DFT results

[r²SCAN+rVV10] NaZrInB [P-3m1]: volume = 19.4 Å³/atom
[DFT (r2SCAN)] BiV2O4 [Cc]: density = 5.82 g/cm³, energy above competing phases = 84 meV/atom, cohesive energy = 5.47 eV/atom, states at Fermi level = 0.19 per eV per atom
[r²SCAN+rVV10] PbSbTeSeI [Pnma]: formation energy = -0.42 eV/atom
[r²SCAN+rVV10] ThSnTe3 [Pnma], (100)-oriented surface (remark: perhaps lowered by a distortion): surface energy = 0.23 J/m2
[DFT (r2SCAN)] IrVO4 [Cmmm]: density = 8.30 g/cm³, energy above competing phases = 42 meV/atom, cohesive energy = 5.62 eV/atom, states at Fermi level = 0.49 per eV per atom
[DFT (r2SCAN)] BiW2Se3SBr2Cl [P-1]: volume = 26.5 Å³/atom
[r²SCAN+rVV10] NaLi3TiTeSe3 [Pnma], (101) surface: surface energy = 0.38 J/m2
[r²SCAN+rVV10] K5Bi4SbSe2S8 [R-3m]: computed least direct gap = 1.47 eV
[the study of doping limits (r²SCAN, against HSE06's band edges)] cadmium diarsenide [I4122]: p-type doping limit above the valence-band top = 0.03 eV, n-type doping limit below the conduction-band bottom = -0.43 eV
[DFT (r2SCAN)] Y4Te4I [I4/m]: shear modulus = 27 GPa, Young's modulus = 68 GPa
[r²SCAN+rVV10] NaGaGeSe4 [I-4]: density = 4.31 g/cm³, energy above competing phases = 15 meV/atom, cohesive energy = 3.42 eV/atom
[r²SCAN+rVV10, against HSE06's band edges] orpiment (arsenic(III) sulfide), germanium replacing arsenic: defect's donor level, below the conduction-band bottom = 1.62 eV, dopant acceptor level above the valence-band top = 1.16 eV, defect's deepest level, from the nearer band edge = 1.16 eV